Calculated properties

H interstitial in amorphous In-Zn-O (In:Zn = 1:1), charge -1, with H bonded to In at 1.83 Å, In at 1.85 Å, and 2.37 Å from the nearest O / DFT (r2SCAN) (remark: a learned potential made the glass; this method's wavenumbers just missed their lab check) / largest harmonic wavenumber of the hydrogen vibrations: 1762 cm⁻¹ / Bader charge of the hydrogen atom: -0.43 e
H interstitial in amorphous In-Zn-O (In:Zn = 1:2), charge -1, with H bonded to Zn at 1.60 Å, Zn at 1.69 Å, and 2.73 Å from the nearest O / DFT (r2SCAN) (remark: a learned potential made the glass; this method's wavenumbers just missed their lab check) / largest harmonic wavenumber of the hydrogen vibrations: 1585 cm⁻¹ / Bader charge of the hydrogen atom: -0.38 e
interstitial H in amorphous Ga-Zn oxide (Ga:Zn = 2:1), charge -1, with H bonded to Ga at 1.63 Å, Zn at 1.79 Å, and 2.61 Å from the nearest O / DFT (r2SCAN) (remark: a learned potential made the glass; this method's wavenumbers just missed their lab check) / largest harmonic wavenumber of the hydrogen vibrations: 1704 cm⁻¹ / Bader charge of the hydrogen atom: -0.45 e
interstitial H in amorphous InGaZnO4 of low density (4.75 g/cm³), charge -1, with H bonded to Ga at 1.56 Å, Ga at 2.00 Å, and 2.25 Å from the nearest O / DFT (r2SCAN) (remark: a learned potential made the glass; this method's wavenumbers just missed their lab check) / largest harmonic wavenumber of the hydrogen vibrations: 1929 cm⁻¹ / Bader charge of the hydrogen atom: -0.42 e
H interstitial in amorphous In-Ga-O (In:Ga = 2:1), charge -1, with H bonded to In at 1.85 Å, In at 1.94 Å, and 2.44 Å from the nearest O / DFT (r2SCAN) (remark: a learned potential made the glass; this method's wavenumbers just missed their lab check) / largest harmonic wavenumber of the hydrogen vibrations: 1601 cm⁻¹ / Bader charge of the hydrogen atom: -0.45 e
one H substituting for O in amorphous In-Ga-Zn oxide (In:Ga:Zn = 3:1:1), charge +1, with H bonded to In at 1.82 Å, In at 1.93 Å, and 2.64 Å from the nearest O / DFT (r2SCAN) (remark: a learned potential made the glass; this method's wavenumbers just missed their lab check) / largest harmonic wavenumber of the hydrogen vibrations: 1630 cm⁻¹ / Bader charge of the hydrogen atom: -0.44 e
H_O in a-InGaO (In:Ga = 1:1), charge -1, with H bonded to Ga at 1.70 Å, In at 2.01 Å, and 2.40 Å from the nearest O / DFT (r2SCAN) (remark: a learned potential made the glass; this method's wavenumbers just missed their lab check) / largest harmonic wavenumber of the hydrogen vibrations: 1533 cm⁻¹ / Bader charge of the hydrogen atom: -0.50 e
H interstitial in amorphous In-Zn-O (In:Zn = 5:1), charge -1, with H bonded to In at 1.76 Å, In at 1.94 Å, In at 2.14 Å, and 2.22 Å from the nearest O / DFT (r2SCAN) (remark: a learned potential made the glass; this method's wavenumbers just missed their lab check) / largest harmonic wavenumber of the hydrogen vibrations: 1841 cm⁻¹ / Bader charge of the hydrogen atom: -0.44 e
H_i in a-In-Ga-Zn-O (In:Ga:Zn = 5:1:6), charge -1, with H bonded to Zn at 1.69 Å, In at 2.07 Å, In at 2.17 Å, and 2.44 Å from the nearest O / DFT (r2SCAN) (remark: a learned potential made the glass; this method's wavenumbers just missed their lab check) / largest harmonic wavenumber of the hydrogen vibrations: 1504 cm⁻¹ / Bader charge of the hydrogen atom: -0.50 e
H_O in a-InZnO (In:Zn = 2:1), charge -1, with H bonded to In at 1.78 Å, In at 2.00 Å, and 2.55 Å from the nearest O / DFT (r2SCAN) (remark: a learned potential made the glass; this method's wavenumbers just missed their lab check) / largest harmonic wavenumber of the hydrogen vibrations: 1690 cm⁻¹ / Bader charge of the hydrogen atom: -0.46 e
one H substituting for O in amorphous In-Ga-Zn oxide (In:Ga:Zn = 2:1:2), charge -1, with H bonded to In at 1.84 Å, In at 2.23 Å, and 2.63 Å from the nearest O / DFT (r2SCAN) (remark: a learned potential made the glass; this method's wavenumbers just missed their lab check) / largest harmonic wavenumber of the hydrogen vibrations: 1354 cm⁻¹ / Bader charge of the hydrogen atom: -0.45 e
an O vacancy holding one H in amorphous In-Ga-Zn oxide (In:Ga:Zn = 1:1:2), charge +1, with H bonded to Zn at 1.65 Å, In at 2.10 Å, and 2.63 Å from the nearest O / DFT (r2SCAN) (remark: a learned potential made the glass; this method's wavenumbers just missed their lab check) / largest harmonic wavenumber of the hydrogen vibrations: 1433 cm⁻¹ / Bader charge of the hydrogen atom: -0.42 e
H_i in a-In-Ga-Zn-O (In:Ga:Zn = 4:1:1), charge -1, with H bonded to In at 1.81 Å, In at 2.02 Å, In at 2.41 Å, and 2.42 Å from the nearest O / DFT (r2SCAN) (remark: a learned potential made the glass; this method's wavenumbers just missed their lab check) / largest harmonic wavenumber of the hydrogen vibrations: 1631 cm⁻¹ / Bader charge of the hydrogen atom: -0.45 e
H interstitial in amorphous In-W-O (In:W = 14:1), charge -1, with H bonded to In at 1.85 Å, In at 2.00 Å, In at 2.44 Å, and 2.29 Å from the nearest O / DFT (r2SCAN) (remark: a learned potential made the glass; this method's wavenumbers just missed their lab check) / largest harmonic wavenumber of the hydrogen vibrations: 1525 cm⁻¹ / Bader charge of the hydrogen atom: -0.48 e
one H substituting for O in amorphous In-Ga-Zn oxide (In:Ga:Zn = 10:1:1), charge -1, with H bonded to Ga at 1.59 Å, and 2.79 Å from the nearest O / DFT (r2SCAN) (remark: a learned potential made the glass; this method's wavenumbers just missed their lab check) / largest harmonic wavenumber of the hydrogen vibrations: 1753 cm⁻¹ / Bader charge of the hydrogen atom: -0.45 e
an O vacancy holding one H in amorphous In-Ga-Zn oxide (In:Ga:Zn = 2:3:1), charge -1, with H bonded to Ga at 1.63 Å, In at 2.06 Å, and 2.39 Å from the nearest O / DFT (r2SCAN) (remark: a learned potential made the glass; this method's wavenumbers just missed their lab check) / largest harmonic wavenumber of the hydrogen vibrations: 1715 cm⁻¹ / Bader charge of the hydrogen atom: -0.49 e
H interstitial in amorphous In-Ga-O (In:Ga = 3:1), charge -1, with H bonded to In at 1.74 Å, In at 2.09 Å, and 2.40 Å from the nearest O / DFT (r2SCAN) (remark: a learned potential made the glass; this method's wavenumbers just missed their lab check) / largest harmonic wavenumber of the hydrogen vibrations: 1848 cm⁻¹ / Bader charge of the hydrogen atom: -0.42 e
H_O in a-InZnO (In:Zn = 1:3), charge +1, with H bonded to Zn at 1.60 Å, Zn at 1.82 Å, and 2.67 Å from the nearest O / DFT (r2SCAN) (remark: a learned potential made the glass; this method's wavenumbers just missed their lab check) / largest harmonic wavenumber of the hydrogen vibrations: 1594 cm⁻¹ / Bader charge of the hydrogen atom: -0.42 e
H_O in a-InZnO (In:Zn = 1:5), charge -1, with H bonded to Zn at 1.70 Å, In at 2.08 Å, and 2.86 Å from the nearest O / DFT (r2SCAN) (remark: a learned potential made the glass; this method's wavenumbers just missed their lab check) / largest harmonic wavenumber of the hydrogen vibrations: 1336 cm⁻¹ / Bader charge of the hydrogen atom: -0.50 e
an O vacancy holding one H in amorphous In-Ga-Zn oxide (In:Ga:Zn = 3:2:1), charge -1, with H bonded to Ga at 1.57 Å, In at 2.27 Å, and 2.40 Å from the nearest O / DFT (r2SCAN) (remark: a learned potential made the glass; this method's wavenumbers just missed their lab check) / largest harmonic wavenumber of the hydrogen vibrations: 1905 cm⁻¹ / Bader charge of the hydrogen atom: -0.46 e
an O vacancy holding one H in amorphous In-Ga-Zn oxide (In:Ga:Zn = 2:1:3), charge -1, with H bonded to Zn at 1.61 Å, Zn at 1.96 Å, In at 2.43 Å, and 2.45 Å from the nearest O / DFT (r2SCAN) (remark: a learned potential made the glass; this method's wavenumbers just missed their lab check) / largest harmonic wavenumber of the hydrogen vibrations: 1645 cm⁻¹ / Bader charge of the hydrogen atom: -0.46 e
H_i in a-In-Ga-Zn-O (In:Ga:Zn = 1:2:1), charge -1, with H bonded to Zn at 1.63 Å, Ga at 1.80 Å, and 2.49 Å from the nearest O / DFT (r2SCAN) (remark: a learned potential made the glass; this method's wavenumbers just missed their lab check) / largest harmonic wavenumber of the hydrogen vibrations: 1649 cm⁻¹ / Bader charge of the hydrogen atom: -0.45 e
H_O in a-InGaO (In:Ga = 1:2), charge +1, with H bonded to Ga at 1.72 Å, Ga at 1.82 Å, and 2.31 Å from the nearest O / DFT (r2SCAN) (remark: a learned potential made the glass; this method's wavenumbers just missed their lab check) / largest harmonic wavenumber of the hydrogen vibrations: 1510 cm⁻¹ / Bader charge of the hydrogen atom: -0.54 e
H_i in a-In-Ga-Zn-O (In:Ga:Zn = 1:3:2), charge -1, with H bonded to Zn at 1.61 Å, In at 2.06 Å, and 2.35 Å from the nearest O / DFT (r2SCAN) (remark: a learned potential made the glass; this method's wavenumbers just missed their lab check) / largest harmonic wavenumber of the hydrogen vibrations: 1565 cm⁻¹ / Bader charge of the hydrogen atom: -0.44 e